Computed values

With r²SCAN, we obtain for Ga substituting for Si near the SiO₂/GaN interfaces on both polar faces (2.0 Å into the amorphous SiO2 from interface 1, the Ga face, (0001), of GaN against SiO2, at a site bonded to 4 O, Fermi level at the VBM of GaN, against α-Ga and Si) (remark: one site in one model; not checked against measurements) a formation energy of the 0 charge state of 5.21 eV and a formation energy of the -1 charge state of 5.66 eV.

With GGA-PBEsol, we obtain for a 5-atom Ru cluster on hydroxylated monoclinic HfO2(-111), with 2.3 terminal OH and 2.3 bridging OH per nm² (unreacted with the surface) (remark: the same calculation in r2SCAN+rVV10 missed its lab check; rests on an intact structure that is metastable against reacting with the surface; the flat form isn't level) a relative energy of the upright or heaped isomer with respect to the flat-lying isomer of -0.82 eV.

With rev-vdW-DF2, we obtain for an ordered monolayer of the carboxylic acid C9H18O2 (R-COOH → RCOO* + ½ H2, R = octyl) on bare ZrN(100) (3.18 molecules per nm², 1 per cell) (remark: this kind of calculation missed its lab check; such tilts were far too large) an inclination of the molecular tails to the surface normal of 54 °.

With ωB97M-V//r2SCAN+rVV10, we obtain for HfI₄ adsorbed on H-terminated Si(111), with one H on each top Si atom (undissociated, 0.87 molecules/nm²) (remark: not checked against measurements) an adsorbate binding energy Eb (more negative = stronger binding) of -0.55 eV.

With r2SCAN+rVV10//rev-vdW-DF2, we obtain for CH₂OH adsorbate on Ru(0001) predosed with 0.6 p-cymene per square nanometre (1.59 nm² cell, cymene: p-cymene) (remark: the same calculation in rev-vdW-DF2 missed its lab check on clean surfaces; the clean surface's cell may differ in width) an adsorption energy relative to that on the clean surface (positive = destabilized) of 0.05 eV.

With DD-PBE0 on HSE06 geometries, we obtain for a phosphorus–vacancy defect pair (P_Ge–V_Ge) in diamond-cubic Ge (at the measured lattice, charge 0, spin 1/2, about Cs symmetry, nucleus: Ge with 4 Ge at 2.44 to 2.48 Å, 2.48 Å from the atom with the most spin, mean of 2 alike) (remark: probably depends on the cell's size; sensitive to the k-mesh) a net unpaired spin inside the atomic Voronoi polyhedron of 0.041 electrons.

With r2SCAN ΔSCF on r2SCAN+rVV10 geometries, we obtain for an N atom (bonded to 2 C and Hf, and to Si of the surface; one of 2 alike) of intact adsorbed HfCp(NMe2)3 on dried amorphous SiO2, with strained, exposed Si and 1.4 free OH per nm² (coverage 0.69 per nm²) (remark: not checked against measurements; one small patch, and a learned potential made the glass; the surface is metastable, as it has a lower form; partly dissociated, with a bond stretched by over 18%) a core-level N 1s binding-energy shift relative to N bonded to 2 C and Hf in gaseous HfCp(NMe2)3, a mean over 3 such atoms of 2.01 eV, an initial-state part of the N 1s shift relative to N bonded to 2 C and Hf in gaseous HfCp(NMe2)3, a mean over 3 such atoms of 2.60 eV and a relaxation contribution to the N 1s BE shift relative to N bonded to 2 C and Hf in the free HfCp(NMe2)3 molecule, a mean over 3 such atoms of -0.59 eV.

Calculations on In–N bond cleavage in In(OH)₂(H₂O)-NH₂ (a cluster model of InN) by HCl in aqueous solution (reactants plus 3 explicit H2O, preformed etchant complex conc. 1 M, incoming group attaches to the metal first) with ωB97M-V/SMD//B3LYP-D4 (remark: this method missed its lab check; the metal has fewer neighbors than in many solids, so may react far more easily than its film; the metal may hold too few waters; ωB97M-V's barriers on metals are below measured ones) yield a gas-phase electronic term ΔE‡_gas of the Gibbs energy of activation at 25 °C of 40.5 kJ mol⁻¹, an implicit-solvent correction to the activation free energy at 25 °C of 8.4 kJ mol⁻¹, a ΔZPE term of the free-energy barrier ΔG‡ at 25 °C of -1.7 kJ mol⁻¹, a thermal enthalpy contribution to the Gibbs free energy of activation at 25 °C of -1.1 kJ mol⁻¹ and an entropic barrier −TΔS‡ at 25 °C of 3.9 kJ mol⁻¹.

Calculations on TiO2 (space group P42/mnm) (rutile-type structure, in tension along [100], other stresses relaxed) with GGA-PBEsol (remark: past the first instability in r2SCAN) yield a tensile Cauchy stress σ at a strain of 32.5% of 32.1 GPa and a tensile Cauchy stress σ at a strain of 35% of 30.9 GPa.

With HSE, we obtain for a beryllium–zinc defect pair (Be_Al–Zn_Al) in 2H-AlN (charge -1, spin 1/2, about Cs symmetry, nucleus: N with 3 Al at 1.85 to 1.88 Å and 1 Zn at 1.98 Å, 3.36 Å from the atom with the most spin, mean of 2 alike) a smallest-magnitude principal value of the ¹⁴N hyperfine tensor of -0.23 MHz, a principal component of A(¹⁴N) with the second-largest magnitude of -0.26 MHz, a ¹⁴N hyperfine A-tensor eigenvalue with the largest absolute value of 6.22 MHz and a part of the ¹⁴N hyperfine constant a_iso due to core-electron spin polarization of -2.04 MHz.

Calculations on the recoil ejection of AlF2 from the surface of rearranged form of amorphous Al2O3 with OH, then modified (added HF: 5.4 per nm²) (kick along the outward normal to the group AlF2 as a whole, which has 2 Al-O and 1 Al-F bonds to the surface and whose Al lies 1.29 Å below the highest atom, 1.11 nm² cell at 0 K) with HSE06 on r2SCAN geometries (remark: not checked against measurements; a learned potential made the glass) yield a frozen-fragment dissociation energy for loss of neutral AlF₂ of 9.67 eV.

Calculations on a Zn atom (bonded to 4 O at 1.91 to 2.04 Å) in non-crystalline In–Ga–Zn oxide with [In]:[Ga]:[Zn] = 2:1:1 (undefected host, quenched structure no. 8) with HSE06 on r2SCAN geometries (remark: such values missed their lab check; a learned potential made the glass) yield a ⁶⁷Zn quadrupole coupling constant (C_Q) of 14.2 MHz.